Simulation summary

With r2SCAN, we obtain for a Ga atom (bonded to 5 O; to 4 O without the defect; 2.50 Å from the defect) at an O vacancy (charge +2; the missing O was bonded to 2 In and 1 Ga; nearest metals In at 2.0 Å, Ga at 2.1 Å, Ga at 2.5 Å, In at 2.7 Å and Ga at 3.3 Å) in a-InGaZnO₄ cooled at a rate of 3 × 10¹² K/s (remark: such values missed their lab check; a learned potential made the glass; the sign means little, as η is near 1) a C_Q(⁷¹Ga) of 17.4 MHz and an asymmetry parameter of the nuclear quadrupole interaction of 0.92. Calculations on a Ga atom (bonded to 5 O; to 6 O without the defect; 2.20 Å from the defect) at an O vacancy (charge 0; the missing O was bonded to 2 In and 2 Ga; nearest metals Ga at 1.6 Å, In at 2.0 Å, In at 2.2 Å, Ga at 2.2 Å and Zn at 3.5 Å) in amorphous In-Ga-Zn oxide (In:Ga:Zn = 2:3:1) with LAK on r2SCAN geometries (remark: such values missed their lab check; a learned potential made the glass) yield a C_Q(⁷¹Ga) of 18.0 MHz. Calculations on a Ga atom (bonded to 4 O; 3.72 Å from the defect) at an O vacancy (charge 0; the missing O was bonded to 2 In and 1 Ga; nearest metals In at 1.5 Å, In at 1.8 Å, Ga at 2.2 Å, In at 3.6 Å and Ga at 3.7 Å) in amorphous In-Ga-Zn oxide (In:Ga:Zn = 3:2:1) with LAK on r2SCAN geometries (remark: such values missed their lab check; a learned potential made the glass; the structure isn't a minimum in HSE06) yield a C_Q(⁷¹Ga) of -7.7 MHz. Calculations on a Ga atom (neighbours O at 1.85, 1.89 and 1.93 Å; H at 1.55 Å; nearest metal Ga at 3.06 Å; 1.55 Å from the defect) at interstitial H (charge -1; as H on metal; nearest metals Ga at 1.6 Å, Ga at 2.9 Å, In at 3.4 Å, In at 3.4 Å and Ga at 3.5 Å) in In-Ga-O in the amorphous phase (In:Ga at. ratio 1:5) with LAK on r2SCAN geometries (remark: such values missed their lab check; a learned potential made the glass; usually not the lowest form at this charge; the sign means little, as η is near 1) yield a C_Q(⁷¹Ga) of -20.9 MHz and an asymmetry parameter of the nuclear quadrupole interaction of 0.97. With LAK on r2SCAN geometries, we obtain for a Ga atom (bonded to 4 O and 1 H; to 5 O without the defect; 1.79 Å from the defect) at an O vacancy holding one H (charge +1; as H on metal; the missing O was bonded to 1 In and 2 Ga; nearest metals Ga at 1.8 Å, Ga at 2.0 Å, In at 2.6 Å, In at 3.3 Å and In at 3.3 Å) in amorphous In-Ga oxide (In:Ga = 2:1) (remark: such values missed their lab check; a learned potential made the glass) a C_Q(⁷¹Ga) of 25.9 MHz. With HSE06 on r2SCAN geometries, we obtain for a Ga atom (bonded to 4 O at 1.81 to 1.86 Å) in Ga-Zn-O in the amorphous phase (Ga:Zn at. ratio 1:2) (defect-free, quenched sample 4) (remark: such values missed their lab check; a learned potential made the glass) a C_Q(⁷¹Ga) of 12.8 MHz. With HSE06 on r2SCAN geometries, we obtain for a Ga atom (bonded to 4 O; 2.48 Å from the defect) at interstitial H (charge -1; as a hydroxyl; nearest metals Ga at 2.4 Å, Ga at 2.5 Å, Ga at 2.8 Å, In at 2.9 Å and In at 3.2 Å) in amorphous In-Ga oxide (In:Ga = 1:2) (remark: such values missed their lab check; a learned potential made the glass; metals trap two of the electrons, and in HSE06 such forms are almost never as stable as charge +1; includes a lasting rearrangement of the glass; the sign means little, as η is near 1) a C_Q(⁷¹Ga) of -15.2 MHz. With r2SCAN, we obtain for a Ga atom (bonded to 4 O; 3.72 Å from the defect) at an O vacancy with one H 2.9 Å away (charge -1; as H on metal; the missing O was bonded to 1 Ga and 3 Zn; the metals nearest to the vacant site are Zn at 1.7 Å, Ga at 1.7 Å, Zn at 1.7 Å, Zn at 2.6 Å and Zn at 2.9 Å) in amorphous In-Ga-Zn oxide (In:Ga:Zn = 1:3:6) (remark: such values missed their lab check; a learned potential made the glass; metals trap two of the electrons, and in HSE06 such forms are almost never as stable as charge +1) a C_Q(⁷¹Ga) of 16.4 MHz and an asymmetry parameter of the nuclear quadrupole interaction of 0.28.